Relaxed structures from a DFT study of S on C's site next to a vacancy of C in SiC (P63mc)

They can include metastable forms and reference structures, such as a clean host or a free molecule. Learned potentials proposed many of the starting structures, and made any amorphous part.

A periodic cell (C198SSi200, charge +2), relaxed in r2SCAN:
399
Lattice="15.3893 0 0 -7.6947 13.3275 0 0 0 20.1545" pbc="T T T"
Si 6.122 5.319 0.009
Si 4.59 7.974 0.009
Si 7.687 7.992 0.001
C 1.57 2.666 1.82
C 0.016 5.358 1.82
C 0.012 0.011 1.881
C 3.087 0.009 1.882
C 6.154 0.017 1.888
C 9.239 0.003 1.888
C 12.317 0.004 1.887
C -1.526 2.673 1.882
C 4.589 2.737 1.891
C 7.697 2.676 1.891
C 10.779 2.669 1.887
Si 1.711 4.542 1.876
C -3.062 5.336 1.881
C 9.24 5.339 1.889
C 6.166 5.354 1.905
C 1.587 7.937 1.891
C -4.606 8.001 1.887
C -1.527 8 1.882
C 4.641 7.994 1.905
C 7.712 8.007 1.894
C -6.147 10.669 1.887
C -3.07 10.667 1.886
C 0.014 10.653 1.888
C 3.088 10.66 1.891
C 6.165 10.665 1.889
Si 0.017 1.797 2.493
Si 3.085 1.785 2.495
Si 6.16 1.803 2.522
Si 9.24 1.78 2.518
Si 12.318 1.781 2.514
Si -1.514 4.448 2.493
Si 7.712 4.446 2.528
Si 10.783 4.445 2.514
Si -3.069 7.114 2.512
Si 0.01 7.111 2.495
Si 6.19 7.128 2.533
Si 9.248 7.116 2.521
Si -4.608 9.779 2.516
Si -1.533 9.778 2.513
Si 1.563 9.765 2.522
Si 4.628 9.788 2.528
Si 7.708 9.783 2.521
Si -6.146 12.444 2.512
Si -3.071 12.443 2.513
Si 0.01 12.445 2.519
Si 3.083 12.444 2.518
Si 6.162 12.447 2.514
Si 4.659 4.513 2.608
Si 3.16 7.11 2.608
S 1.589 4.472 4.285
C 0.002 1.767 4.404
C 3.106 1.761 4.408
C 6.163 1.786 4.416
C 9.242 1.781 4.415
C 12.323 1.784 4.411
C -1.547 4.45 4.404
C 7.72 4.447 4.422
C 10.778 4.445 4.411
C -3.071 7.116 4.412
C -0.001 7.141 4.408
C 6.176 7.12 4.431
C 9.246 7.114 4.418
C -4.607 9.779 4.414
C -1.533 9.788 4.411
C 1.55 9.776 4.416
C 4.633 9.793 4.422
C 7.706 9.782 4.418
C -6.145 12.442 4.412
C -3.063 12.438 4.411
C 0.009 12.445 4.414
C 3.085 12.445 4.415
C 6.16 12.443 4.411
C 4.679 4.451 4.477
C 3.116 7.158 4.477
Si 6.167 0.002 5.039
Si 9.242 0.005 5.041
Si 12.317 0.005 5.04
Si -1.538 2.666 5.043
Si 7.71 2.669 5.046
Si 10.779 2.669 5.04
Si 9.251 5.34 5.045
Si 12.29 5.343 5.038
Si -4.61 8.006 5.042
Si -1.553 8.032 5.041
Si -6.144 10.663 5.042
Si -3.071 10.666 5.04
Si 0.007 10.672 5.039
Si 3.088 10.674 5.046
Si 6.172 10.673 5.045
Si -4.594 13.298 5.041
Si 7.694 13.303 5.038
Si 1.555 2.441 5.114
Si 4.641 2.655 5.068
Si 6.225 5.352 5.074
Si -0.186 5.458 5.114
Si 1.542 8.024 5.068
Si 4.669 8.046 5.074
Si 7.719 8.011 5.05
Si 3.305 5.463 5.168
C 0.008 0.003 6.926
C 3.088 0.001 6.928
C 6.164 0.005 6.926
C 9.241 0.004 6.927
C 12.318 0.005 6.926
C -1.532 2.67 6.924
C 1.55 2.663 6.944
C 4.628 2.666 6.941
C 7.703 2.67 6.931
C 10.78 2.67 6.926
C -3.072 5.337 6.926
C 0.003 5.342 6.944
C 9.245 5.337 6.931
C -4.608 8.002 6.929
C -1.534 8.005 6.928
C 1.545 8.006 6.941
C 7.708 8.005 6.937
C -6.147 10.667 6.929
C -3.07 10.667 6.927
C 0.008 10.667 6.926
C 3.086 10.668 6.931
C 6.166 10.669 6.931
C 3.101 5.345 6.979
C 6.177 5.342 6.951
C 4.637 8.01 6.951
Si 1.547 0.865 7.583
Si 4.628 0.883 7.57
Si 7.703 0.891 7.564
Si 10.778 0.892 7.561
Si 13.854 0.888 7.562
Si 3.101 3.548 7.582
Si -0.006 3.551 7.567
Si 6.173 3.558 7.574
Si 9.243 3.559 7.564
Si 12.312 3.558 7.562
Si -1.555 6.239 7.583
Si 1.545 6.243 7.582
Si 4.657 6.243 7.607
Si 7.717 6.231 7.578
Si 10.777 6.227 7.566
Si -3.076 8.894 7.565
Si 0.001 8.898 7.57
Si 3.09 8.899 7.574
Si 6.177 8.899 7.578
Si 9.245 8.892 7.567
Si -4.608 11.549 7.565
Si -1.532 11.555 7.561
Si 1.546 11.557 7.564
Si 4.625 11.557 7.564
Si 7.703 11.551 7.566
C 0.005 3.557 9.45
C 1.543 0.887 9.461
C 4.621 0.889 9.457
C 7.699 0.892 9.455
C 10.777 0.891 9.453
C 13.855 0.891 9.452
C 3.082 3.556 9.46
C 6.161 3.558 9.461
C 9.238 3.558 9.456
C 12.315 3.557 9.452
C -1.538 6.224 9.461
C 1.542 6.223 9.46
C 4.628 6.226 9.478
C 7.703 6.225 9.465
C 10.777 6.223 9.457
C -3.074 8.889 9.455
C 0.003 8.889 9.457
C 3.084 8.889 9.461
C 6.165 8.89 9.465
C 9.239 8.889 9.459
C -4.612 11.552 9.455
C -1.535 11.553 9.453
C 1.544 11.553 9.455
C 4.622 11.553 9.456
C 7.7 11.553 9.457
Si 6.162 0.001 10.081
Si 9.238 0.003 10.08
Si 12.314 0.002 10.08
Si -1.539 2.666 10.077
Si 1.541 2.665 10.083
Si 4.625 2.665 10.085
Si 7.702 2.667 10.083
Si 10.775 2.667 10.08
Si -3.08 5.332 10.083
Si 0.001 5.334 10.083
Si 3.083 5.334 10.089
Si 6.168 5.333 10.093
Si 9.24 5.333 10.086
Si -4.613 8 10.084
Si -1.538 8.004 10.085
Si 1.542 8.004 10.085
Si 4.625 8.007 10.093
Si 7.703 8.001 10.09
Si -6.151 10.664 10.084
Si -3.073 10.665 10.081
Si 0.003 10.668 10.081
Si 3.083 10.668 10.083
Si 6.16 10.667 10.086
Si -7.695 13.326 10.083
Si -4.61 13.325 10.085
C 6.158 0 11.965
C 9.235 0.001 11.967
C 12.312 0 11.965
C -1.54 2.665 11.96
C 1.538 2.664 11.963
C 4.619 2.665 11.966
C 7.697 2.667 11.968
C 10.773 2.666 11.965
C -0.002 5.331 11.963
C 3.078 5.331 11.967
C 6.158 5.332 11.974
C 9.233 5.332 11.971
C 12.309 5.332 11.966
C -4.617 7.997 11.969
C -1.54 7.999 11.966
C 1.539 7.999 11.966
C 4.619 7.999 11.974
C 7.696 7.997 11.974
C -6.155 10.662 11.969
C -3.077 10.663 11.966
C 0 10.664 11.965
C 3.08 10.664 11.968
C 6.156 10.662 11.971
C -4.616 13.326 11.966
C 7.694 13.325 11.966
Si -0.004 1.774 12.591
Si 3.079 1.775 12.593
Si 6.16 1.775 12.595
Si 9.234 1.777 12.598
Si 12.309 1.776 12.595
Si -1.544 4.441 12.591
Si 1.537 4.442 12.591
Si 4.619 4.442 12.597
Si 7.695 4.443 12.605
Si 10.77 4.442 12.599
Si -3.08 7.109 12.597
Si -0.002 7.11 12.593
Si 3.078 7.11 12.597
Si 6.157 7.109 12.606
Si 9.234 7.108 12.603
Si -4.616 9.774 12.599
Si -1.539 9.776 12.597
Si 1.539 9.778 12.595
Si 4.617 9.774 12.605
Si 7.695 9.774 12.603
Si -6.156 12.438 12.597
Si -3.076 12.438 12.597
Si 0.001 12.44 12.598
Si 3.078 12.44 12.598
Si 6.153 12.438 12.599
C -0.01 1.77 14.481
C 3.075 1.773 14.483
C 6.158 1.773 14.485
C 9.23 1.776 14.493
C 12.305 1.774 14.488
C -1.55 4.438 14.481
C 1.531 4.438 14.481
C 4.613 4.44 14.488
C 7.687 4.442 14.5
C 10.764 4.441 14.492
C -3.082 7.107 14.49
C -0.005 7.108 14.483
C 3.073 7.107 14.488
C 6.151 7.106 14.5
C 9.229 7.107 14.497
C -4.619 9.773 14.493
C -1.541 9.775 14.49
C 1.536 9.778 14.485
C 4.612 9.767 14.5
C 7.691 9.771 14.497
C -6.159 12.436 14.49
C -3.078 12.437 14.49
C -0.002 12.438 14.492
C 3.075 12.437 14.493
C 6.149 12.433 14.492
Si 9.231 -0.001 15.115
Si 1.529 2.657 15.092
Si 4.62 2.658 15.097
Si 7.691 2.663 15.115
Si 10.767 2.664 15.113
Si 13.842 2.661 15.104
Si -0.013 5.327 15.092
Si 3.071 5.328 15.097
Si 6.145 5.33 15.122
Si 9.226 5.33 15.118
Si 12.302 5.328 15.106
Si -1.543 7.998 15.107
Si 1.534 8.003 15.097
Si 4.611 7.989 15.122
Si 7.691 7.994 15.12
Si 10.769 7.996 15.115
Si -3.08 10.661 15.113
Si -0.003 10.663 15.112
Si 3.074 10.661 15.115
Si 6.151 10.657 15.118
Si 9.231 10.66 15.115
Si -4.618 13.324 15.107
Si -1.54 13.326 15.112
Si 4.612 13.324 15.113
Si 7.687 13.321 15.106
C 1.522 2.649 16.974
C 4.622 2.655 16.979
C 7.689 2.663 17.006
C 10.765 2.663 17.004
C 13.839 2.659 16.993
C -0.023 5.326 16.974
C 3.057 5.319 16.984
C 6.134 5.329 17.021
C 9.219 5.33 17.009
C 12.295 5.327 16.994
C -1.545 7.999 16.996
C 1.532 8.007 16.979
C 4.604 7.979 17.021
C 7.686 7.992 17.011
C 10.766 7.995 17.005
C -3.08 10.661 17.003
C -0.004 10.662 17.004
C 3.073 10.659 17.006
C 6.147 10.651 17.009
C 9.229 10.658 17.005
C -4.618 13.321 16.996
C -1.541 13.325 17.004
C 1.535 13.326 17.005
C 4.611 13.323 17.004
C 7.683 13.316 16.994
Si 1.53 0.869 17.605
Si 4.614 0.885 17.625
Si 7.691 0.887 17.633
Si 10.768 0.886 17.632
Si 13.844 0.883 17.625
Si -0.011 3.548 17.6
Si 3.071 3.525 17.568
Si 6.149 3.549 17.629
Si 9.227 3.552 17.633
Si 12.303 3.551 17.625
Si -1.561 6.222 17.605
Si 1.51 6.229 17.568
Si 4.579 6.198 17.65
Si 7.678 6.216 17.64
Si 10.759 6.218 17.63
Si -3.084 8.885 17.629
Si -0.004 8.885 17.625
Si 3.069 8.882 17.629
Si 6.144 8.873 17.64
Si 9.227 8.881 17.634
Si -4.62 11.546 17.629
Si -1.542 11.549 17.632
Si 1.535 11.549 17.633
Si 4.611 11.546 17.633
Si 7.687 11.54 17.63
C 3.066 3.481 19.433
C 1.469 6.246 19.433
C 1.526 0.848 19.499
C 4.615 0.889 19.532
C 7.693 0.889 19.532
C 10.77 0.888 19.53
C 13.847 0.885 19.525
C -0.005 3.551 19.5
C 6.147 3.551 19.532
C 9.227 3.554 19.532
C 12.307 3.553 19.525
C -1.581 6.23 19.499
C 7.663 6.214 19.541
C 10.753 6.219 19.529
C -3.083 8.887 19.527
C -0.001 8.884 19.532
C 3.07 8.879 19.532
C 6.135 8.861 19.541
C 9.226 8.881 19.532
C -4.618 11.545 19.527
C 1.538 11.549 19.532
C 4.613 11.546 19.532
C 7.685 11.534 19.529
C -1.539 11.551 19.532
C 4.526 6.168 19.601
Si 6.156 0.002 20.148
Si 9.233 0 20.15
Si 1.532 2.612 20.069
Si 4.607 2.671 20.13
Si 7.692 2.665 20.15
Si 10.769 2.664 20.148
Si 13.847 2.664 20.135
Si 2.895 5.226 20.051
Si 12.292 5.332 20.14
Si -0.05 5.353 20.069
Si -1.547 8.001 20.14
Si 1.539 7.986 20.13
Si 10.768 7.997 20.149
Si -3.078 10.662 20.148
Si 0.001 10.662 20.148
Si 3.076 10.66 20.15
Si 9.231 10.658 20.149
Si -4.617 13.319 20.14
Si 4.614 13.326 20.148
Si 7.685 13.311 20.14
Si 9.217 5.33 20.15
Si 6.147 10.649 20.15

A periodic cell (C198SSi200, charge +1, net moment 1 μB), relaxed in r2SCAN:
399
Lattice="15.3893 0 0 -7.6947 13.3275 0 0 0 20.1545" pbc="T T T"
Si 6.115 5.314 0.006
Si 4.581 7.971 0.006
Si 7.676 7.986 0.003
C 1.633 2.732 1.832
C 0.105 5.38 1.832
C 0.024 0.028 1.885
C 9.244 0.006 1.888
C 12.327 0.014 1.887
C 4.64 2.635 1.884
C -1.5 2.689 1.885
C 7.706 2.665 1.89
C 10.792 2.672 1.887
C -3.042 5.339 1.885
C 6.105 5.32 1.903
C 9.23 5.331 1.89
C -1.543 8.007 1.883
C 1.524 8.033 1.884
C 4.581 7.959 1.903
C 7.678 7.987 1.896
C 10.767 7.995 1.888
C -3.079 10.662 1.885
C -0.001 10.673 1.887
C 3.082 10.672 1.89
C 6.154 10.66 1.89
C 9.229 10.658 1.888
C -4.61 13.319 1.883
C -1.53 13.322 1.887
Si 2.025 4.724 1.953
Si 0.066 1.84 2.489
Si 3.095 1.772 2.49
Si 6.177 1.766 2.517
Si 9.25 1.783 2.517
Si 12.34 1.794 2.513
Si 7.685 4.436 2.522
Si 10.791 4.447 2.513
Si -1.452 4.468 2.489
Si -3.075 7.116 2.511
Si 0.004 7.126 2.49
Si 6.136 7.097 2.528
Si 9.227 7.108 2.519
Si -4.618 9.773 2.515
Si -1.539 9.782 2.512
Si 1.54 9.798 2.517
Si 4.606 9.769 2.522
Si 7.691 9.769 2.519
Si -6.148 12.438 2.511
Si -3.071 12.436 2.512
Si 0.009 12.445 2.517
Si 3.091 12.451 2.517
Si 6.168 12.454 2.513
Si 4.582 4.385 2.578
Si 3.011 7.107 2.578
S 1.565 4.458 4.336
C 0.01 1.768 4.407
C 3.107 1.752 4.413
C 6.167 1.777 4.417
C 9.246 1.782 4.414
C 12.329 1.788 4.412
C 7.711 4.442 4.418
C 10.777 4.446 4.411
C -1.542 4.456 4.407
C -3.076 7.117 4.413
C -0.007 7.146 4.413
C 6.158 7.11 4.428
C 9.236 7.11 4.416
C -4.613 9.776 4.414
C -1.537 9.789 4.412
C 1.544 9.784 4.417
C 4.624 9.788 4.418
C 7.698 9.775 4.416
C -6.147 12.436 4.413
C -3.063 12.434 4.412
C 0.01 12.445 4.415
C 3.088 12.448 4.414
C 6.161 12.441 4.411
C 4.665 4.433 4.47
C 3.094 7.155 4.47
Si 9.243 0.006 5.038
Si 12.32 0.007 5.037
Si -1.53 2.671 5.04
Si 7.708 2.665 5.042
Si 10.783 2.67 5.037
Si 9.244 5.336 5.039
Si 12.292 5.343 5.034
Si -4.618 8.003 5.039
Si -1.556 8.031 5.04
Si 7.702 8.001 5.044
Si -6.151 10.659 5.039
Si -3.075 10.664 5.038
Si 0.004 10.673 5.04
Si 3.084 10.674 5.042
Si 6.165 10.669 5.039
Si -4.595 13.296 5.04
Si -1.528 13.326 5.04
Si 7.695 13.306 5.034
Si 1.56 2.444 5.125
Si 4.64 2.649 5.067
Si 6.205 5.338 5.062
Si -0.182 5.46 5.125
Si 1.536 8.026 5.067
Si 4.647 8.036 5.062
Si 3.287 5.452 5.159
C 0.007 0.001 6.926
C 6.162 0.001 6.929
C 9.24 0.004 6.927
C 12.319 0.005 6.925
C -1.53 2.671 6.925
C 4.627 2.66 6.944
C 7.703 2.668 6.93
C 10.781 2.669 6.925
C -3.074 5.337 6.926
C 6.171 5.337 6.947
C 9.241 5.334 6.928
C -4.614 8 6.929
C -1.539 8.006 6.931
C 1.539 8.009 6.944
C 4.63 8.007 6.947
C 7.701 8 6.933
C -6.151 10.664 6.929
C -3.074 10.665 6.928
C 0.004 10.667 6.929
C 3.083 10.668 6.93
C 6.161 10.667 6.928
C -4.609 13.324 6.931
C 1.551 2.654 6.959
C -0.004 5.348 6.959
C 3.102 5.345 6.982
Si 1.546 0.863 7.588
Si 4.626 0.881 7.57
Si 7.702 0.89 7.562
Si 10.778 0.892 7.559
Si 13.855 0.889 7.56
Si 3.1 3.548 7.582
Si -0.004 3.552 7.57
Si 6.171 3.555 7.571
Si 9.242 3.557 7.561
Si 12.314 3.558 7.56
Si -1.558 6.239 7.588
Si 1.544 6.243 7.582
Si 4.652 6.24 7.604
Si 7.71 6.226 7.572
Si 10.774 6.225 7.562
Si -3.08 8.892 7.564
Si -0.003 8.897 7.57
Si 3.086 8.898 7.571
Si 6.169 8.896 7.572
Si 9.238 8.888 7.564
Si -4.612 11.546 7.564
Si 7.699 11.55 7.562
Si -1.535 11.553 7.562
Si 1.543 11.557 7.562
Si 4.623 11.556 7.561
C 1.543 0.884 9.467
C 4.62 0.887 9.459
C 7.698 0.89 9.455
C 10.777 0.891 9.453
C 13.855 0.891 9.452
C 0.005 3.557 9.454
C 3.083 3.555 9.463
C 6.161 3.556 9.461
C 9.238 3.557 9.454
C 12.315 3.557 9.452
C -1.541 6.226 9.467
C 1.542 6.224 9.463
C 4.628 6.226 9.478
C 7.702 6.223 9.462
C 10.775 6.222 9.455
C -3.078 8.888 9.456
C 0 8.889 9.459
C 3.082 8.889 9.461
C 6.162 8.89 9.462
C 9.236 8.887 9.457
C -4.615 11.55 9.456
C -1.537 11.552 9.454
C 1.542 11.553 9.455
C 4.621 11.554 9.454
C 7.698 11.552 9.455
Si 6.161 -0.001 10.08
Si 9.237 0.003 10.079
Si 12.314 0.002 10.079
Si -1.539 2.666 10.078
Si 1.542 2.664 10.084
Si 4.624 2.664 10.084
Si 7.701 2.666 10.081
Si 10.776 2.667 10.079
Si 0 5.335 10.084
Si 3.083 5.334 10.088
Si 6.167 5.332 10.091
Si 9.238 5.332 10.084
Si 12.308 5.332 10.084
Si -4.616 7.999 10.082
Si -1.54 8.005 10.086
Si 1.541 8.005 10.084
Si 4.623 8.006 10.091
Si 7.7 8 10.087
Si -6.154 10.662 10.082
Si -3.076 10.664 10.081
Si 0.002 10.667 10.08
Si 3.082 10.668 10.081
Si 6.159 10.666 10.084
Si -4.611 13.323 10.086
Si 7.694 13.325 10.084
C 6.158 -0.001 11.965
C 9.236 0.002 11.966
C 12.313 0.001 11.965
C -1.539 2.666 11.961
C 1.539 2.664 11.964
C 4.619 2.664 11.966
C 7.698 2.667 11.966
C 10.774 2.667 11.965
C -0.002 5.332 11.964
C 3.079 5.332 11.967
C 6.159 5.332 11.972
C 9.234 5.332 11.97
C 12.309 5.332 11.967
C -4.618 7.997 11.968
C -1.541 7.999 11.968
C 1.539 8 11.966
C 4.619 8 11.972
C 7.695 7.997 11.972
C -6.156 10.661 11.968
C -3.078 10.662 11.967
C 0 10.665 11.965
C 3.08 10.665 11.966
C 6.156 10.663 11.97
C -4.616 13.325 11.968
C 7.694 13.325 11.967
Si -0.003 1.775 12.593
Si 3.079 1.774 12.594
Si 6.161 1.775 12.594
Si 9.236 1.777 12.598
Si 12.311 1.777 12.596
Si -1.543 4.442 12.593
Si 1.538 4.442 12.592
Si 4.619 4.442 12.596
Si 7.696 4.442 12.603
Si 10.771 4.442 12.6
Si -3.08 7.109 12.599
Si -0.002 7.111 12.594
Si 3.078 7.111 12.596
Si 6.156 7.109 12.604
Si 9.233 7.108 12.602
Si -4.617 9.774 12.6
Si -1.539 9.776 12.598
Si 1.539 9.78 12.594
Si 4.617 9.775 12.603
Si 7.694 9.773 12.602
Si -6.156 12.437 12.599
Si -3.076 12.438 12.598
Si 0.002 12.441 12.597
Si 3.079 12.441 12.598
Si 6.154 12.438 12.6
C -0.007 1.772 14.482
C 3.077 1.773 14.483
C 6.161 1.773 14.482
C 9.234 1.777 14.492
C 12.308 1.776 14.49
C -1.547 4.44 14.482
C 1.533 4.44 14.479
C 4.615 4.44 14.485
C 7.691 4.442 14.497
C 10.767 4.442 14.493
C -3.082 7.108 14.491
C -0.004 7.11 14.483
C 3.074 7.109 14.485
C 6.152 7.106 14.497
C 9.229 7.107 14.496
C -4.619 9.773 14.493
C -1.54 9.775 14.49
C 1.537 9.781 14.482
C 4.614 9.771 14.497
C 7.691 9.771 14.496
C -6.158 12.436 14.491
C -3.077 12.438 14.49
C 0.001 12.44 14.49
C 3.077 12.44 14.492
C 6.152 12.435 14.493
Si 9.233 0 15.115
Si 12.31 -0.001 15.115
Si 1.532 2.659 15.096
Si 4.622 2.658 15.097
Si 7.694 2.663 15.115
Si 10.771 2.665 15.115
Si 13.846 2.664 15.109
Si -0.009 5.328 15.096
Si 3.074 5.329 15.098
Si 6.149 5.329 15.118
Si 9.228 5.33 15.12
Si 12.305 5.33 15.111
Si -1.542 7.998 15.11
Si 1.535 8.006 15.097
Si 4.611 7.992 15.118
Si 7.69 7.994 15.121
Si 10.768 7.996 15.117
Si -3.08 10.661 15.114
Si -0.001 10.664 15.112
Si 3.075 10.663 15.115
Si 6.152 10.658 15.12
Si 9.23 10.66 15.117
Si -4.617 13.325 15.11
Si -1.538 13.326 15.112
Si 7.69 13.323 15.111
C 9.233 0 17.004
C 12.31 -0.001 17.005
C 1.528 2.653 16.974
C 4.627 2.653 16.973
C 7.693 2.663 17.004
C 10.771 2.665 17.005
C 13.847 2.664 16.996
C -0.017 5.328 16.974
C 3.063 5.323 16.978
C 6.141 5.327 17.011
C 9.223 5.33 17.01
C 12.301 5.33 16.999
C -1.545 7.999 16.997
C 1.533 8.012 16.973
C 4.605 7.986 17.011
C 7.684 7.991 17.012
C 10.765 7.994 17.006
C -3.081 10.66 17.003
C -0.003 10.665 17.001
C 3.075 10.663 17.004
C 6.149 10.654 17.01
C 9.228 10.657 17.006
C -4.618 13.322 16.997
C -1.538 13.324 17.001
C 7.688 13.32 16.999
Si 1.535 0.879 17.617
Si 4.616 0.883 17.624
Si 7.693 0.886 17.633
Si 10.772 0.888 17.633
Si 13.849 0.888 17.63
Si 3.079 3.527 17.571
Si 6.151 3.547 17.628
Si 0 3.554 17.612
Si 9.231 3.552 17.635
Si 12.31 3.554 17.63
Si -1.55 6.221 17.617
Si 1.516 6.235 17.571
Si 4.59 6.204 17.637
Si 7.679 6.214 17.642
Si 10.764 6.217 17.634
Si -3.084 8.884 17.631
Si -0.005 8.888 17.624
Si 3.069 8.885 17.628
Si 6.143 8.875 17.642
Si 9.224 8.88 17.637
Si -4.621 11.546 17.631
Si -1.542 11.549 17.631
Si 4.613 11.55 17.635
Si 7.688 11.545 17.634
Si 1.536 11.551 17.633
C 3.086 3.49 19.425
C 1.487 6.259 19.425
C 1.535 0.868 19.51
C 4.618 0.877 19.524
C 7.695 0.886 19.53
C 10.775 0.89 19.53
C 13.854 0.893 19.528
C 6.152 3.544 19.528
C 0.011 3.561 19.508
C 9.233 3.551 19.532
C 12.317 3.556 19.528
C -1.559 6.227 19.51
C 7.665 6.208 19.542
C 10.76 6.216 19.533
C -3.088 8.884 19.527
C -0.009 8.892 19.524
C 3.067 8.887 19.528
C 6.13 8.866 19.542
C 9.219 8.877 19.535
C -4.623 11.543 19.527
C -1.543 11.549 19.528
C 7.685 11.542 19.533
C 1.537 11.553 19.53
C 4.614 11.552 19.532
C 4.554 6.183 19.561
Si 2.944 5.254 20.038
Si 12.316 0.005 20.149
Si 1.556 2.647 20.103
Si -1.523 2.675 20.14
Si 4.614 2.655 20.13
Si 10.779 2.668 20.149
Si -3.081 5.334 20.145
Si -0.007 5.356 20.103
Si -1.547 8 20.142
Si 1.528 8 20.13
Si -3.082 10.66 20.148
Si -0.004 10.666 20.148
Si -7.693 13.324 20.145
Si -4.618 13.319 20.142
Si -1.538 13.323 20.148
Si 9.236 0.002 20.151
Si 7.695 2.662 20.15
Si 9.219 5.328 20.152
Si 10.763 7.994 20.151
Si 3.075 10.665 20.15
Si 6.145 10.652 20.152
Si 9.226 10.656 20.151
